{"compound": "CaMgSi2O6 (amorphous)", "system": "reaction Mg-O + HF → Mg-F + H-O of one molecule with one Mg-O bond, at one 1.92 Å bond picked for a low transition state, with the attacked Mg bonded to 5 O, and the leaving O to 1 Si, 1 Mg and 1 Ca at angles of 119° and 131° to the bond", "method": "r2SCAN on r2SCAN+rVV10 geometries", "remark": "the same calculation in r2SCAN+rVV10 missed its lab check on reaction energies; a learned potential made the glass; other bonds change too; the search is unsure in glasses with a metal; the molecule falls apart with no barrier; the attacked bond doesn't fully break", "energy of the product minus that of the free molecule plus the empty glass [eV]": -1.40}
{"compound": "YAG (Y3Al5O12)", "space_group": "Ia-3d, cubic", "system": "Cl at an interstitial site (Cl_i)", "method": "r2SCAN with HSE06 band edges", "remark": "a lower state may be missing; an unsure finite-size correction; a charge may not be stable; the host's gap may be too narrow; the guest may have taken a host atom's site", "charge-state transition level (3+/2+) referenced to the VBM [eV]": 0.99, "charge-state transition level (3+/2+) under the CBM [eV]": 5.26}
{"compound": "aqueous cleavage of the Si-H bond of SiH-H on an edge of a ten-atom cage cut from silicon and capped with H, as on a (100) face (a cluster model of silicon) by HF with H3O⁺", "system": "3 further explicit waters, etchant at 1 mol/L, its parts already together, direct path with no adduct", "method": "ωB97M-V/SMD//B3LYP-D4", "remark": "this method missed its lab check; the change with temperature is unreliable", "ΔG‡(80 °C, largest rise from reactants or any earlier minimum) [kJ/mol]": 109.3, "log10 of the reaction rate per bond in 1/s from the Eyring equation at 80 °C with the preassociated etchant complex at 1 M": -3.3}
{"compound": "Hf0.5Zr0.5O2 (polar orthorhombic Pca2₁) doped with Ca on 6.25% of the cation sublattice and charge-balanced by vacancies on 3.12% of O sites", "system": "(001) film at 0% biaxial strain, one quasi-random Hf15Zr15Ca2O62 cell, uniform polarization reversal through the tetragonal structure", "method": "r2SCAN+rVV10", "remark": "not checked against measurements", "polarization reversal barrier [meV per formula unit]": 43.3, "energy of the polarization-reversed state with respect to the starting state, for a fixed dopant arrangement [meV per formula unit]": 40.0, "Ps along c (ΔP/2) [μC/cm²]": 41.8}
{"compound": "polar orthorhombic HfO2", "space_group": "Pca2_1, orthorhombic", "system": "La substituting for Hf (La_Hf), charge 0, spin 1/2, about C1 symmetry", "method": "PBEsol on HSE06 geometries", "remark": "a lower, rearranged state exists; the electron may be partly the host's own", "N↑ − N↓ summed over all Hf atoms [electrons]": -0.01, "N↑ − N↓ summed over all La atoms [electrons]": 0.04, "N↑ − N↓ summed over all O atoms [electrons]": 0.98}
{"compound": "interstitial F in amorphous In-Ga-Zn oxide (In:Ga:Zn = 2:1:3)", "system": "at a site where it rests at charge -1 as a fluoride ion, with F bonded to Zn at 2.09 Å, In at 2.27 Å, In at 2.37 Å, Fermi level at the conduction band minimum, against ½F2", "method": "DFT-HSE06", "remark": "a learned potential made the glass; not checked against measurements; one site in one model", "E^f (q = -1) [eV]": -3.20}
{"compound": "TiSi2 (titanium silicide)", "space_group": "Fddd, orthorhombic", "system": "isolated 1.24 nm thick (010) slab, with a the shortest axis and c the longest, 18 atomic layers, both faces Si-terminated and cut 0.72 Å above the next Ti layer, with 4.9 H atoms/nm² adsorbed in an ordered layer on the top face, 300 K, current along [100]", "method": "PBEsol on rescaled r2SCAN geometries", "remark": "not checked against measurements", "G_ball/W [G₀/nm]": 8.30, "Sharvin conductance per unit area [×10¹⁵ S/m²]": 0.523, "Sharvin conductance per unit area relative to the bulk value": 0.778, "conductivity ratio σ/σ_bulk assuming equal, constant relaxation times": 0.499, "ballistic conductance ratio G/G_clean (same crystallographic direction)": 0.885}
{"compound": "a free-standing (211) film of 5 cation layers cut from antipolar orthorhombic (Pbca) Hf0.5Zr0.5O2", "system": "indexed on a 10.0 × 5.2 × 5.1 Å cell, Hf and Zr in alternate planes, at +1.5% biaxial strain, bare", "method": "one-shot HSE06 on r2SCAN+rVV10 orbitals and geometries", "remark": "not checked against measurements; it may have no barrier to the lower form; only metastable; the k-mesh can miss a band edge", "surface ionization potential on the side where the vacuum level lies higher [eV]": 7.74, "ionisation potential referenced to the lower of the two faces' vacuum levels [eV]": 7.69, "electron affinity χ on the side with the higher vacuum level [eV]": 2.46, "electron affinity Eea of the termination with the lower vacuum energy [eV]": 2.42, "computed VBM–CBM gap (counting any surface states) [eV]": 5.27}
{"compound": "monoclinic ZrO2", "space_group": "P21/c", "system": "C on O's site next to Mg on Zr's site, charge +1, spin 1/2, on the O site with 3 Zr at a mean 2.09 Å, about C1 symmetry, nucleus: Zr with 7 O at 2.10 to 2.20 Å, 3.36 Å from the atom with the most spin", "method": "DFT-HSE06", "remark": "this charge is never the stable one", "quadrupole interaction constant eQV_zz/h for zirconium-91 [MHz]": -30.0, "EFG asymmetry (Vxx − Vyy)/Vzz": 0.72, "site spin magnetisation (Voronoi-cell integration) [electrons]": 0.009, "l = 0 projected spin population in the atom's PAW sphere [electrons]": 0.002, "p contribution to the site's PAW-sphere spin magnetisation [electrons]": 0.001, "d-projected spin magnetization within the atom's PAW sphere [electrons]": 0.006}
{"compound": "α-quartz GeO2", "space_group": "P3121", "system": "Ti on Ge's site, net spin 1 μB at charge +1 and 0 μB at charge 0", "method": "DD-r2SCAN", "remark": "the same atoms are lower as another defect; such values missed their lab check", "vertical emission energy for radiative capture of an electron by the defect in charge state +1 [eV]": 4.71, "E_opt (vertical), electron photoionization to the conduction band from charge 0 [eV]": 7.68, "vertical emission energy for radiative hole capture at charge state 0 [eV]": 0.15, "vertical valence-band-to-defect transition energy, initial charge +1 [eV]": 3.12}
{"compound": "gaseous CHCl=CHCl", "system": "name: (Z)-1,2-dichloroethylene", "method": "binary-encounter-Bethe (BEB) theory on G0W0 levels//ωB97X-D3(BJ)", "remark": "not checked against measurements", "total electron impact ionisation cross-section at 10 eV [Å²]": 0.0194, "total electron impact ionisation cross-section at 12 eV [Å²]": 0.330, "total electron impact ionisation cross-section at 15 eV [Å²]": 1.61, "total electron impact ionisation cross-section at 20 eV [Å²]": 4.19, "total electron impact ionisation cross-section at 30 eV [Å²]": 7.89, "total electron impact ionisation cross-section at 50 eV [Å²]": 10.9}
{"compound": "4H-SiC(000-1), with one H on each top C atom", "system": "etch step (*Si)3CH + Cl(g) → (*Si)3C• + HCl(g) (Cl• taking H), 0.98 nm² cell", "method": "HSE06-D3(BJ)//r2SCAN+rVV10 with a CCSD(T) cluster correction", "remark": "not checked against measurements; on the hexagonally stacked one of this polytype's two terraces; without the halogen atom's spin-orbit coupling", "energy change of reaction, separated reactants to products after desorption [eV]": 0.02}
{"compound": "Al-Sc compound Al3Sc", "space_group": "Pm-3m, cubic", "system": "isolated 3.07 nm thick (111) slab, 13 atomic layers, with 3.5 O atoms/nm² adsorbed in an ordered layer on the top face, 300 K, current along [10-1]", "method": "RPBE on rescaled r2SCAN geometries", "remark": "not checked against measurements", "G_ball/W [G₀/nm]": 14.2, "Sharvin conductance per unit area [×10¹⁵ S/m²]": 0.355, "Sharvin conductance per unit area relative to the bulk value": 0.632, "conductivity ratio σ/σ_bulk assuming equal, constant relaxation times": 0.425, "ballistic conductance ratio G/G_clean (same crystallographic direction)": 0.943}
{"compound": "SiF(a) + H(a) → HF(a) + Si(a) on Pt(111)", "method": "harmonic transition-state theory on RPBE//rev-vdW-DF2", "lg(kf/s⁻¹) at 200 °C, site-normalised, unit coverages": -9.4, "lg(kf/s⁻¹) at 300 °C, site-normalised, unit coverages": -5.5, "lg(kf/s⁻¹) at 400 °C, site-normalised, unit coverages": -2.7, "common logarithm of the rate constant of the back reaction in s⁻¹ per site, at 300 °C and unit coverages": 8.5}
{"compound": "Si(SiH3)F2-H cluster (silicon model) with its Si-H bond oxidized by H2O2 and F⁻ in aqueous solution", "system": "3 further explicit waters, etchant at 1 mol/L, its parts already together, multistep oxidation", "method": "LC-ωPBE-D3(BJ)/SMD//B3LYP-D4", "remark": "this method missed its lab check", "Gibbs free energy of activation ΔG‡ at 25 °C for the greatest climb from the reactants or any previously reached minimum (whether or not on the path) [kJ/mol]": 96.3, "log10 of the reaction rate per bond in 1/s from the Eyring equation at 25 °C with the preassociated etchant complex at 1 M": -4.1}
{"compound": "polar orthorhombic (Pca21) ZrO2 with Ca on 3.12% of the cation sites, compensating vacancies on 1.56% of the O sites and uncompensated vacancies on 3.12% of the O sites", "system": "stress-free, one quasi-random Zr31CaO61 cell, uniform polarization reversal through the tetragonal structure", "method": "DFT-PBEsol", "remark": "the same calculation in r2SCAN+rVV10 missed its lab check; real films switch at far lower fields", "ideal coercive field from the steepest point of the switching energy profile, forward [MV/cm]": 7.0, "intrinsic coercive field for backward switching, from the steepest slope of the energy path [MV/cm]": 5.3}
{"compound": "a single Hf adatom at an A step (with a square microfacet) of Al(111)", "method": "RPBE", "remark": "the same calculation in r2SCAN+rVV10 missed its lab check on metal adatoms; the adatom is metastable, as it's lower once it enters or rearranges the surface", "adatom binding energy at the foot of the step, relative to the free atom (negative if bound) [eV]": -4.816}
{"compound": "H-terminated Si(100)-(2×1) (one H per dimer atom)", "system": "band of the antisymmetric Hf-O stretch of O bonded to C and Hf (mixed with the O-C stretch of CH3 bonded to O; one mode per cell) at the reacting site after the step Si-H* + Hf(OMe)4 → Si-Hf(OMe)3* + MeOH, 1.2 nm² cell", "method": "DFT-PBEsol", "remark": "not checked against measurements; the product may have lower forms", "IR band intensity per simulation cell (electric field along the surface normal) [km/mol]": 0.0}
{"compound": "free-standing (111) slab of monoclinic (P21/c) Hf0.5Zr0.5O2 with 6 cation layers", "system": "Hf and Zr in alternate planes, bare, doped with 2 Gd for Hf and 1 O vacancy per 49 Å² cell, dopants in the second cation layer", "method": "r2SCAN+rVV10", "remark": "not checked against measurements", "average effective coordination number of Gd": 6.7, "⟨d_bond⟩ of Gd [Å]": 2.326, "mean QTAIM charge of Gd [e]": 2.13, "smallest gadolinium–gadolinium spacing [Å]": 3.57, "distance from the O vacancy to the nearest Gd atom [Å]": 3.54, "average change in the vectors between bonded atoms far from any dopant [Å]": 0.05}
{"compound": "a 5-atom Bi cluster on bare β-Si3N4(0001)", "system": "lowest form found, unreacted with the surface", "method": "r2SCAN+rVV10", "remark": "this method missed its lab check; the surface is metastable, as it has a lower form", "cluster binding energy per atom vs. separated adatoms on the surface (positive = bound) [eV]": 0.65, "dissociation energy for loss of one atom as an isolated adatom [eV]": 0.15, "cluster binding energy per atom with respect to atoms in vacuum (> 0 if bound) [eV]": 3.48, "energy required to break up into separate 3- and 2-atom clusters on the surface [eV]": -0.15}
{"compound": "pristine Ru(0001)", "system": "band of the skeletal bend at Si bonded to three C and three Ru (mixed with the symmetric Ru-Si stretch of Si bonded to three C and three Ru; Ru-C stretch of CH3 bonded to Ru and Si; one mode per cell) at the reacting site after the step SiHMe3 → SiMe3* + H*, 1.0 nm² cell", "method": "DFT-PBEsol", "remark": "such values missed their lab check in r2SCAN+rVV10; the product may have lower forms", "harmonic vibrational frequency [cm⁻¹]": 333}
{"compound": "[Co(C9H6NO)(H2O)4]+ in water", "system": "octahedral, quartet, ligand bound by 1 phenolic O and 1 ring N; ligand, in any protonation state: 8-hydroxyquinolinate", "method": "B3LYP-D4/C-PCM with no outer waters", "highest vibrational wavenumber in the harmonic approximation [cm⁻¹]": 3831}
{"compound": "bare Cu2O(111)", "system": "reaction InMe3 → InMe2* + Me* (dissociative adsorption), 1.24 nm² cell", "method": "r2SCAN+rVV10", "remark": "the reference surface relaxed to a lower form; the surface rearranged as it relaxed", "position of the slab's highest filled level on the vacuum scale prior to the reaction step [eV]": -5.04, "slab LUMO energy relative to vacuum before the reaction step [eV]": -4.19, "Δμz per cell at the TS relative to the surface before reaction (z along the outward normal) [e Å]": 0.27}
{"compound": "HfSiO4 (amorphous)", "system": "reaction Si-O + H2S → Si-SH + H-O of one molecule with one Si-O bond, at one 1.66 Å bond picked as typical, with the attacked Si bonded to 4 O, and the leaving O to 1 Si and 2 Hf at angles of 100° and 101° to the bond, with the molecule beside it, before it reacts", "method": "r2SCAN+rVV10", "remark": "a learned potential made the glass", "internuclear distance r between the attacked silicon and the leaving oxygen [Å]": 1.66, "distance of the molecule's sulfur atom from the attacked silicon atom [Å]": 3.67, "d(S_molecule–H_transferred) [Å]": 1.34, "leaving O–transferred H separation [Å]": 2.60}